DFT results

## ZnNi2AsO6 in P1, no. 1
r2SCAN+U results
average net Bader charge per Zn atom: 1.40 e
average net Bader charge per Ni atom: 1.41 e
average net Bader charge per As atom: 2.82 e
average net Bader charge per O atom: -1.18 e

## RhPd2 in Immm, no. 71
r2SCAN results
average net Bader charge per Rh atom: 0.12 e
average net Bader charge per Pd atom: -0.06 e